First-principles data

crystal	method	remark	0 K bond dissociation energy [eV]
gas-phase dissociation SnCl3(StBu) → SnCl3 + StBu	r2SCAN-D4//ωB97X-D3(BJ)	not checked against measurements	2.68
cleavage of the SiF(NiPr2)–F bond in gas-phase SiF2(NiPr2)	ωB97M-V//ωB97X-D3(BJ)	not checked against measurements	4.35
removal of OAc from gaseous TiCl3(OAc) to leave TiCl3	ωB97M-V//ωB97X-D3(BJ)	not checked against measurements	3.90
splitting of VBr(g) into atomic vanadium and atomic bromine	B2GP-PLYP-D3(BJ)//ωB97X-D3(BJ)	not checked against measurements; includes a large, rough spin-orbit shift; a ground state's spin is unsure	3.59